Computed values

Within PBEsol ΔSCF on HSE06 geometries, a Ge atom (bonded to 3 Si at 2.42 to 2.49 Å; 2.0 Å from the defect's centre; 0.8 Å into the Si0.5Ge0.5 from the interface) at a Si vacancy (charge -1; spin moment 1 μB; 2.1 Å into the Si0.5Ge0.5 from the interface) in a stack of coherent Si0.5Ge0.5/Si(001) heterostructure with Si0.5Ge0.5 strained to the substrate (remark: atoms' shifts narrowly missed their lab check; one small model of the interface) is found to have an initial-state contribution to the Ge 2p core-level shift relative to the mean line position inside defect-free Si0.5Ge0.5 of -0.61 eV and a screening contribution to the Ge 2p core-level shift, referenced to the average inside the Si0.5Ge0.5 without the defect of -0.18 eV.
A Ge atom (bonded to 4 Si at 2.39 to 2.42 Å; 3.8 Å from the defect's centre; 6.2 Å into the Si0.75Ge0.25 from the other interface) at a Ge vacancy (charge -1; spin moment 1 μB; 7.6 Å into the Si0.75Ge0.25 from the interface) in a stack of coherent Si0.75Ge0.25/Si(001) heterostructure with Si0.75Ge0.25 strained to the substrate was studied in PBEsol ΔSCF on HSE06 geometries (remark: atoms' shifts narrowly missed their lab check; one small model of the interface), where its initial-state contribution to the Ge 2p core-level shift relative to the mean line position inside defect-free Si0.75Ge0.25 equals -0.25 eV and its screening contribution to the Ge 2p core-level shift, referenced to the average inside the Si0.75Ge0.25 without the defect equals -0.04 eV.